When a parallel bilayer of WS2 with its upper layer shifted 1/6 of the cell's long diagonal from AbA AbA stacking (under a vertical pressure of 8 GPa, sites lettered from the bottom, anions in capitals, AbA BcB is at 1/3) is calculated with r2SCAN+rVV10 (remark: not checked against measurements), the energy (enthalpy) relative to AbA BcB stacking is 177.12 meV per unit cell, the interlayer spacing between the facing atomic planes is 2.927 Å and the electrostatic potential step (vacuum above minus below) is -29.8 mV.

When a parallel bilayer of WSe2 midway between AbA BcB and AbA CaC stacking (under a vertical pressure of 4 GPa, sites lettered from the bottom, anions in capitals) is calculated with optB86b-vdW (remark: not checked against measurements; sensitive to the choice of valence shells), the energy (enthalpy) relative to AbA BcB stacking is 41.14 meV per unit cell and the interlayer spacing between the facing atomic planes is 2.955 Å.

When a parallel bilayer of H-MoTe2 in AbA AbA stacking (at 4 GPa vertical pressure, sites listed from the bottom up, capitals for anions) is calculated with optB86b-vdW (remark: not checked against measurements; sensitive to the choice of valence shells), the energy (enthalpy) relative to AbA BcB stacking is 276.53 meV per unit cell and the interlayer spacing between the facing atomic planes is 3.732 Å.

When an R-type MoS2 homobilayer midway between the AbA BcB and AbA CaC registries (at 2 GPa vertical pressure, sites listed from the bottom up, capitals for anions) is calculated with HSE06-D3(BJ) on r2SCAN+rVV10 geometries (remark: not checked against measurements; sensitive to the layer spacing, which this method didn't relax), the energy (enthalpy) relative to AbA BcB stacking is 36.84 meV per unit cell.